First-principles data

[r2SCAN+rVV10] Li8Ag4BiSb3 (lithium silver bismuth antimonide) (space group P-43m, cubic): density = 6.06 g/cm³, energy above competing phases = 28 meV/atom, cohesive energy = 2.75 eV/atom
[r2SCAN+DMFT at 600 K with a fixed double counting, paramagnetic, with an assumed rate for phonons] CaMnB4 (space group Cmmm): resistivity at 600 K by DMFT = 371 μΩ cm
[hybrid DFT (HSE06)] PdO2 (space group Pbcn), wavelength: 248: refractive index at 248 nm on HSE06's bands = 2.96, birefringence at 248 nm on HSE06's bands = 0.843
[r2SCAN+rVV10] ordered Sr4Sb2Se0.5S0.5 (space group I-4, tetragonal): density = 4.65 g/cm³, energy above competing phases = 30 meV/atom, cohesive energy = 3.89 eV/atom
[DFT (r2SCAN)] SrNiAl4Si2 (strontium nickel aluminum silicide) (space group R-3m, rhombohedral), (0001) surface, ISPIN = 1: surface energy = 1.12 J/m2
[r2SCAN+U] Na3AgCu4O8 (sodium silver copper oxide) (space group P2/m, monoclinic): calculated band gap = 0.14 eV
[r2SCAN+rVV10] ordered ZrSe2.5S0.5 (102) (space group Pm, monoclinic): surface energy = 0.31 J/m2
[DFT (r2SCAN)] As2TeS2 (space group Pnn2, orthorhombic): formation energy = -0.11 eV/atom
[hybrid DFT (HSE06)] LiCuH2 (space group P-4m2): calculated band gap = 1.41 eV
[r2SCAN+rVV10] selenious anhydride (space group P212121, orthorhombic): shear modulus = 20 GPa, Young's modulus = 48 GPa
[r2SCAN+rVV10] intermetallic RhPdIn2 (space group P4/mmm, tetragonal): calculated band gap = 0.00 eV
[phonons at Γ and the response to a field (r2SCAN+rVV10)] ordered Hg0.75Zn0.25S (space group I-42m, tetragonal), temperature: 600, bands: hse06, carriers: electrons, doping: 19: static permittivity, as AMSET was given it = 19.0, polar phonon's effective energy = 21 meV